c-Si, Ge_Si-C_i associate, net spin 0 μB at charge 0 and 1 μB at charge -1 by HISS (remark: such values missed their lab check) -> E(q = 0, Req of q = -1) − E(q = 0, Req of q = 0) 0.19 eV, Huang-Rhys parameter for charge state 0, from the relaxed geometry of charge state -1 7.8, 1D effective phonon energy ħΩ, charge 0, 0/-1 CCD 24 meV, E(q = -1, Req of q = 0) − E(q = -1, Req of q = -1) 0.07 eV, Huang-Rhys parameter for charge state -1, from the relaxed geometry of charge state 0 3.5, 1D effective phonon energy ħΩ, charge -1, 0/-1 CCD 21 meV
adsorbate-free Cu(111), reaction CoCp(CO)2 → Co(C5H5)(CO)* + CO* (dissociative adsorption), 0.88 nm² cell by RPBE//r²SCAN+rVV10 (remark: not checked against measurements; a structure isn't fully relaxed) -> adsorption energy of the reactant before it reacts (negative values mean binding) 0.69 eV, energy change on going from the separated reactants to the product 0.49 eV